{"formula": "4H-SiC", "case": "complex formed by vanadium incorporated on the silicon sublattice and fluorine incorporated on the carbon sublattice, 4H polytype, charge +3, spin 1/2, on the quasi-cubic site of C and the quasi-cubic site of Si, about C1 symmetry, nucleus: Si with 4 C at 1.85 to 1.95 Å and 1 V at 2.58 Å, 2.58 Å from the atom with the most spin", "xc": "r2SCAN on HSE06 geometries", "remark": "the isotropic part lacks core polarization", "²⁹Si isotropic hyperfine coupling constant [MHz]": -13.6, "²⁹Si anisotropic hyperfine parameter b (with A∥ = a + 2b) [MHz]": 0.54}